Calculated properties

monoclinic Ba2N2H (No. 15), -1% biaxial strain in the (001) plane
functional: r2SCAN meta-GGA
maximum distance from N to its first-shell neighbors: 1.278 angstrom
ε_⊥ (normal to the (001) plane): 0.703 %

Sr6AsN (C2/m), -1% uniaxial strain along [100]
functional: r2SCAN meta-GGA
maximum distance from N to its first-shell neighbors: 2.678 angstrom
strain averaged over the two transverse directions: 0.413 %

monoclinic ordered Ga0.25Al0.75N (No. 12), -1% biaxial strain in the (001) plane
functional: r2SCAN meta-GGA
maximum distance from N to its first-shell neighbors: 2.084 angstrom
ε_⊥ (normal to the (001) plane): 0.615 %

monoclinic ordered Ga0.5Al0.5N (No. 8), +0.75% uniaxial strain along [100]
functional: r2SCAN meta-GGA
maximum distance from N to its first-shell neighbors: 1.958 angstrom
strain averaged over the two transverse directions: -0.180 %

orthorhombic AlB2N3 (No. 44), +2% biaxial strain in the (010) plane
functional: r2SCAN meta-GGA
maximum distance from N to its first-shell neighbors: 1.674 angstrom
ε_⊥ (normal to the (010) plane): -0.750 %

orthorhombic Y2ScInN4 (No. 65)
functional: r2SCAN meta-GGA
maximum distance from N to its first-shell neighbors: 2.490 angstrom

SnGe2N4 (Imma), +0.5% biaxial strain in the (010) plane
functional: r2SCAN meta-GGA
maximum distance from N to its first-shell neighbors: 2.145 angstrom
ε_⊥ (normal to the (010) plane): -0.223 %

orthorhombic InAl2NAs2 (No. 44)
functional: HSE06 hybrid DFT
maximum distance from N to its first-shell neighbors: 1.869 angstrom

MgCN2 (Pnma), at 3 GPa
functional: r2SCAN meta-GGA
maximum distance from N to its first-shell neighbors: 1.228 angstrom
volume change: -3.031 %

Al3NPAs (Imm2), +1% uniaxial strain along [010]
functional: r2SCAN meta-GGA
maximum distance from N to its first-shell neighbors: 2.041 angstrom
strain averaged over the two transverse directions: -0.306 %

triclinic CH2N4 (No. 1), at 2 GPa
functional: rVV10
maximum distance from N to its first-shell neighbors: 1.367 angstrom
volume change: -9.283 %

monoclinic AlBN2 (No. 6), -0.75% biaxial strain in the (100) plane
functional: r2SCAN+rVV10
maximum distance from N to its first-shell neighbors: 1.599 angstrom
ε_⊥ (normal to the (100) plane): 0.309 %

B4N3P (Cm), -1.5% biaxial strain in the (001) plane
functional: r2SCAN meta-GGA
maximum distance from N to its first-shell neighbors: 1.707 angstrom
ε_⊥ (normal to the (001) plane): 0.590 %

orthorhombic Ga2AlNP2 (No. 44), -1% biaxial strain in the (001) plane
functional: r2SCAN meta-GGA
maximum distance from N to its first-shell neighbors: 2.091 angstrom
ε_⊥ (normal to the (001) plane): 1.056 %

monoclinic GaAl3N3As (No. 8), at 6 GPa
functional: r2SCAN meta-GGA
maximum distance from N to its first-shell neighbors: 2.089 angstrom
volume change: -3.954 %

N (P-1)
functional: r2SCAN+D3(BJ)
remark: doubtful
maximum distance from N to its first-shell neighbors: 1.093 angstrom